First-principles data

With LAK on r2SCAN geometries, we obtain for a Ga atom (bonded to 4 O; 2.55 Å from the defect) at interstitial H (charge -1; as H on metal; nearest metals In at 1.8 Å, Ga at 1.9 Å, Ga at 2.5 Å, Ga at 2.8 Å and In at 3.8 Å) in a-InGaZnO4 (cooling rate 3 K/ps) (remark: such values missed their lab check; a learned potential made the glass; usually not the lowest form at this charge; includes a lasting rearrangement of the glass) a gallium-71 quadrupolar coupling C_Q of 27.3 MHz.

Calculations on a Ga atom (neighbours O at 1.83, 1.83 and 1.85 Å; H at 1.64 Å; nearest metal In at 3.09 Å; 1.64 Å from the defect) at an O vacancy holding one H (charge +1; as H on metal; the missing O was bonded to 1 In, 1 Ga and 1 Zn; nearest metals Ga at 1.7 Å, Zn at 1.9 Å, In at 2.9 Å, Zn at 3.5 Å and Ga at 3.5 Å) in a-InGaZnO (In:Ga:Zn = 1:2:1) with HSE06 on r2SCAN geometries (remark: such values missed their lab check; a learned potential made the glass; includes a lasting rearrangement of the glass) yield a gallium-71 quadrupolar coupling C_Q of 4.0 MHz and a quadrupole asymmetry parameter η of 0.56.

With r²SCAN, we obtain for a Ga atom (bonded to 4 O; 3.17 Å from the defect) at an O vacancy (charge +2; the missing O was bonded to 1 In and 2 Zn; nearest metals In at 2.3 Å, Zn at 2.6 Å, Zn at 2.9 Å, Zn at 2.9 Å and Zn at 3.1 Å) in a-InGaZnO (In:Ga:Zn = 1:3:6) (remark: such values missed their lab check; a learned potential made the glass) a gallium-71 quadrupolar coupling C_Q of -14.9 MHz and a quadrupole asymmetry parameter η of 0.71.

Calculations on a Ga atom (bonded to 4 O; 3.19 Å from the defect) at an O vacancy (charge 0; the missing O was bonded to 1 In and 3 Ga; nearest metals Ga at 1.4 Å, Ga at 1.5 Å, Ga at 2.4 Å, In at 2.4 Å and Ga at 3.2 Å) in amorphous In-Ga-Zn oxide (In:Ga:Zn = 1:3:2) with r²SCAN (remark: such values missed their lab check; a learned potential made the glass) yield a gallium-71 quadrupolar coupling C_Q of 16.0 MHz and a quadrupole asymmetry parameter η of 0.13.

With LAK on r2SCAN geometries, we obtain for a Ga atom (bonded to 4 O; 3.47 Å from the defect) at an O vacancy (charge +2; the missing O was bonded to 2 Ga; nearest metals Ga at 2.4 Å, Ga at 2.7 Å, Ga at 3.0 Å, Ga at 3.3 Å and Ga at 3.5 Å) in amorphous Ga2O3 (remark: such values missed their lab check; a learned potential made the glass) a gallium-71 quadrupolar coupling C_Q of -12.7 MHz.

Calculations on a Ga atom (bonded to 5 O; 3.69 Å from the defect) at an O vacancy (charge +2; the missing O was bonded to 1 In, 1 Ga and 2 Zn; nearest metals Zn at 1.9 Å, Ga at 2.0 Å, In at 2.0 Å, Zn at 2.7 Å and Zn at 3.7 Å) in a-InGaZnO (In:Ga:Zn = 2:1:1) with LAK on r2SCAN geometries (remark: such values missed their lab check; a learned potential made the glass; includes a lasting rearrangement of the glass) yield a gallium-71 quadrupolar coupling C_Q of -18.3 MHz.

With r²SCAN, we obtain for a Ga atom (bonded to 4 O at 1.84 to 1.89 Å) (the lower in coupling of 2 such) in a-InGaZnO (In:Ga:Zn = 2:2:1) (defect-free, melt-quenched sample 4) (remark: such values missed their lab check; a learned potential made the glass; the sign means little, as η is near 1) a gallium-71 quadrupolar coupling C_Q of -17.1 MHz and a quadrupole asymmetry parameter η of 0.98.

Calculations on a Ga atom (bonded to 4 O; to 5 O without the defect; 2.29 Å from the defect) at an O vacancy (charge +2; the missing O was bonded to 3 In and 1 Ga; nearest metals In at 2.2 Å, Ga at 2.3 Å, In at 2.5 Å, In at 2.6 Å and Ga at 3.8 Å) in amorphous In-Ga oxide (In:Ga = 1:1) with r²SCAN (remark: such values missed their lab check; a learned potential made the glass) yield a gallium-71 quadrupolar coupling C_Q of 13.2 MHz and a quadrupole asymmetry parameter η of 0.56.